Calculated properties

compound & symmetry & case & functional & result & experiment \\
\hline
MgGa2SSe3 & P1 & - & HSE06 & calculated band gap 3.1 eV & - \\
W2Co3Cu & R-3m & on the lattice of Nb2Co3Cu & r2SCAN & net moment 1.1 μB per atom & - \\
ScWF6 & Fm-3m & - & optB88-vdW & density of states within about 0.2 eV of the Fermi level 1.414 states/eV per atom; shear modulus (Hill average) 28.13 GPa; Young's modulus (Hill average) 77.31 GPa; elastic constant C11 266.8 GPa; elastic constant C12 20.33 GPa; elastic constant C44 3.11 GPa & - \\
SiO2 & C2/m & - & G0W0+BSE & binding energy of the lowest direct exciton 0.646 eV; refractive index at 589 nm with excitons 1.721 & SiO2 (amorphous, fused quartz): refractive index 1.46 (visible); SiO2 (α-quartz, P3121): exciton binding energy 0.6 eV (single crystal, approximate, absorption edge minus first exciton peak) \\
HfFePd6 & P4/mmm & -2.4% biaxial strain in the (001) plane, other dimensions held & PBEsol & energy relative to the unstrained cell 25.29 meV/atom; mean in-plane stress, positive in tension -12.12 GPa & - \\
LaInSe2 & R3m & - & MGGAC & hole mass (harmonic mean over directions) 0.371 m_e & - \\
Ir2Rh4Al3Cd3 & Pmmm & - & PBEsol & density of states within about 0.4 eV of the Fermi level 0.410 states/eV per atom; shear modulus (Hill average) 88.08 GPa; Young's modulus (Hill average) 229.1 GPa; Poisson's ratio (Hill average) 0.301; longitudinal speed of sound in a polycrystal 5.182 km/s; transverse speed of sound in a polycrystal 2.767 km/s & - \\
HfTi2V2N5 & R3m & - & r2SCAN & calculated band gap 0.0 eV & - \\